chalcopyrite CuGaSe2: theory against experiment

Band gap: calculated: HSE 1.36 eV; GW (G0W0 from HSE06) 1.29 eV; GGA-PBE 0.16 eV; r2SCAN+D3(BJ) 0.58 eV; B3LYP, on the r2SCAN structure 1.55 eV; MS2 0.38 eV; r2SCAN with spin-orbit coupling, on the r2SCAN structure 0.54 eV; PBEsol+D3(BJ) 0.32 eV; SCAN 0.44 eV; OFR2 0.32 eV; mBJ 1.02 eV; M05-2X 4.19 eV; TM 0.40 eV; SCAN+rVV10 0.42 eV | measured: 1.68 eV (chalcopyrite, 300 K)
Lattice constant c: calculated: optB88-vdW 11.26 Å; HSE 11.11 Å; rev-vdW-DF2 11.2 Å; r2SCAN+rVV10 11.04 Å; BLYP 11.51 Å; revPBE 11.36 Å; PBE0 11.1 Å; LAK 11.25 Å; revTPSS 11.12 Å; GGA-PBEsol 11.08 Å; GGA-PBE 11.27 Å; OFR2 11.05 Å; DFT-LDA 10.98 Å; r²SCAN 11.1 Å | measured: 11.03 Å (chalcopyrite, 298 K); 11.01 Å (chalcopyrite, 298 K); 11 Å (chalcopyrite, 298 K); 11.004 Å (chalcopyrite)
Melting point: calculated: GGA-PBEsol 1093 K | measured: 1310 K (chalcopyrite); 1070 °C, or 1343 K (chalcopyrite); 1340 K